DFT results

According to r²SCAN+rVV10, the reaction O(surface) + F2(g) → 2 F(surface) + 1/2 O2(g) on rearranged form of fluorinated wurtzite ZnO(10-10), with F, after replacing 3.0 O per nm² by 2 F each (1.34 nm² cell) (remark: not checked against measurements; a rebuilt layer, which a real surface needn't reach) has a ΔE$_r$ averaged over coverage from 0 to this value of -4.73 eV.
According to r²SCAN+rVV10, the reaction Br(g) → Br(surface) on Br-covered RuAl(110) at a coverage of 8.0 Br atoms/nm², starting from the clean surface (in-plane supercell area: 1.00 nm2) (remark: this method missed its lab check; r2SCAN+rVV10's magnetism here may be an artefact) has a ΔE$_r$ averaged over coverage from 0 to this value of -3.42 eV.
At the r²SCAN+rVV10 level, the reaction 1/2 Cl2(g) → Cl(surface) on initially bare TiN(100), after adsorbing 1.4 Cl per nm² (0.71 nm² cell) (remark: not checked against measurements) shows a ΔE$_r$ averaged over coverage from 0 to this value of -2.85 eV.
According to r²SCAN+rVV10, the reaction H(g) → H(surface) on silicon (100) surface, initially bare with p(2×2) buckled dimers, with 10.2 × 10¹⁴ H atoms/cm² adsorbed (in-plane supercell area: 1.18 nm2) (remark: this method missed its lab check on metals; a rebuilt layer, which a real surface needn't reach) has a ΔE$_r$ averaged over coverage from 0 to this value of -3.10 eV.
At the RPBE//r²SCAN+rVV10 level, the reaction OH(surface) + HF(g) → F(surface) + H2O(g) on SiO$_2$ (amorphous, OH-terminated, rearranged) with F substituted for OH at an areal density of 0.7 nm⁻² (in-plane supercell area: 1.45 nm2) (remark: not checked against measurements; one patch of a glass that a learned potential made) shows a ΔE$_r$ averaged over coverage from 0 to this value of -0.40 eV.
According to RPBE//r²SCAN+rVV10, the reaction O(surface) + 2 HF(g) → 2 F(surface) + H2O(g) on initially bare (110) surface of rutile TiO$_2$ after exchanging 3.5 oxygen atoms per square nanometer for 2 fluorine atoms apiece (in-plane supercell area: 1.15 nm2) (remark: not checked against measurements; sensitive to the slab's thickness) has a ΔE$_r$ averaged over coverage from 0 to this value of -1.18 eV and an average ΔE of reaction over the coverage range from 2.6 per nm² to the present coverage of -0.87 eV.
According to RPBE//r²SCAN+rVV10, the reaction 1/2 H2(g) → H(surface) on initially bare Mo(110), after adsorbing 1.2 H per nm² (0.84 nm² cell) (remark: r2SCAN+rVV10 missed its lab check) has a ΔE$_r$ averaged over coverage from 0 to this value of -0.58 eV.
At the RPBE//r²SCAN+rVV10 level, the reaction 1/2 F2(g) → F(surface) on bare Cu(111) following fluorine adsorption, 27.3 × 10¹⁴ cm⁻² F added (in-plane supercell area: 0.66 nm2) (remark: r2SCAN+rVV10 missed its lab check; a rebuilt layer, which a real surface needn't reach) shows a ΔE$_r$ averaged over coverage from 0 to this value of -2.19 eV and an average ΔE of reaction over the coverage range from 18.2 per nm² to the present coverage of -2.10 eV.
According to HSE06//r²SCAN+rVV10, the reaction HBr(g) → HBr(surface, split or whole) on restructured bare (001) surface of monoclinic HfO$_2$ following uptake of 5.7 HBr per nm² (in-plane supercell area: 1.05 nm2) (remark: not checked against measurements; a rebuilt layer, which a real surface needn't reach) has a ΔE$_r$ averaged over coverage from 0 to this value of -1.46 eV and an average ΔE of reaction over the coverage range from 2.8 per nm² to the present coverage of -1.14 eV.
At the RPBE//r²SCAN+rVV10 level, the reaction 1/2 Cl2(g) → Cl(surface) on initially bare InP(110), after adsorbing 12.2 Cl per nm² (1.47 nm² cell) (remark: r2SCAN+rVV10 missed its lab check on metals; a rebuilt layer, which a real surface needn't reach) shows a ΔE$_r$ averaged over coverage from 0 to this value of -1.23 eV and an average ΔE of reaction over the coverage range from 10.9 per nm² to the present coverage of -0.78 eV.
According to (RPA+rSE)@PBEsol//r²SCAN+rVV10, the reaction HF(g) → HF(surface, split or whole) on 4H-SiC(0001), with one H on each top Si atom, after adsorbing 6.1 HF per nm² (in-plane supercell area: 0.98 nm2) (remark: r2SCAN+rVV10 missed its lab check on metals; a rebuilt layer, which a real surface needn't reach; on the hexagonally stacked one of this polytype's two terraces) has a ΔE$_r$ averaged over coverage from 0 to this value of -0.97 eV.
At the RPBE//r²SCAN+rVV10 level, the reaction HF(g) → F(surface) + 1/2 H2(g) on F-covered GaN(10-10) at a coverage of 2.0 F atoms/nm², starting from the clean surface (in-plane supercell area: 0.99 nm2) (remark: not checked against measurements) shows a ΔE$_r$ averaged over coverage from 0 to this value of 0.16 eV.
At the HSE06//r²SCAN+rVV10 level, the reaction O(surface) + Cl2(g) → 2 Cl(surface) + 1/2 O2(g) on initially clean m-ZrO$_2$(-111) after O → 2 Cl exchange at 5.3 O sites per nm² (in-plane supercell area: 1.33 nm2) (remark: not checked against measurements; a rebuilt layer, which a real surface needn't reach) shows a ΔE$_r$ averaged over coverage from 0 to this value of -0.26 eV.
According to r²SCAN+rVV10, the reaction OH(surface) + 1/2 F2(g) → F(surface) + 1/2 O2(g) + 1/2 H2(g) on Si0.5Ge0.5(100), with OH on each dimer's Si and H on its Ge, on alternate sides of the row, after replacing 1.6 OH per nm² by F (in-plane supercell area: 1.23 nm2) (remark: this method missed its lab check on metals; one random arrangement of the alloy) has a ΔE$_r$ averaged over coverage from 0 to this value of -0.74 eV.
At the RPBE//r²SCAN+rVV10 level, the reaction NH2(surface) + 1/2 Cl2(g) → Cl(surface) + 1/2 N2(g) + H2(g) on rearranged form of amorphous Si3N4 with NH2 and NH, after replacing 2.6 NH2 per nm² by Cl (1.16 nm² cell) (remark: not checked against measurements; its edge-sharing tetrahedra may be unusually reactive; one patch of a glass that a learned potential made) shows a ΔE$_r$ averaged over coverage from 0 to this value of -0.55 eV.
According to r²SCAN+rVV10, the reaction NH2(surface) + 1/2 Cl2(g) → Cl(surface) + 1/2 N2(g) + H2(g) on (0001) surface of AlN, three quarters of its topmost aluminum atoms capped by NH$_2$ and the remainder by NH$_3$, after exchanging 6.0 NH$_2$ per square nanometer for chlorine (in-plane supercell area: 1.00 nm2) (remark: not checked against measurements; a rebuilt layer, which a real surface needn't reach; the polar slab has an unscreened field) has a ΔE$_r$ averaged over coverage from 0 to this value of -0.85 eV.